Calculated properties

Crystal & Symmetry & System & Method & Remark & Result \\
\hline
HfZrO4 & Pc, #7 & nitrogen dopant on an oxygen site, O position, neighbour shell 2 Hf + 1 Zr averaging 2.11 Å, spin moment 1 μB at q = +2, 0 μB at q = +1, metastable at q = +1 & HISS & such values missed their lab check & free-to-bound emission linewidth at 0 K (electron capture in charge state +2) 0.57 eV \\
argutite (GeO2) & - & zinc dopant on a germanium site, M_tot = 1 μ_B at q = -1, M_tot = 0 μ_B at q = -2 & HSE06 & such values missed their lab check & free-to-bound emission linewidth at 0 K (electron capture in charge state -1) 0.56 eV \\
wurtzite GaN & P63mc & In on Ga's site next to interstitial H, net spin 1 μB at charge 0 and 0 μB at charge -1, in a metastable form at charge 0 & DD-r2SCAN & one charge is never the lowest (negative U); the pair isn't bound at some charges; such values missed their lab check & PL band width W(0 K) for hole capture by the -1 state 0.42 eV \\
ZnO & - & defect pair of hydrogen in an interstitial position and an indium dopant on a zinc site, spin magnetic moments of 1 and 0 μB in charge states +1 and 0, respectively, metastable in charge state +1 & DD-r2SCAN & one charge is never the lowest (negative U); the pair isn't bound at some charges; such values missed their lab check & PL band width W(0 K) for hole capture by the 0 state 0.41 eV \\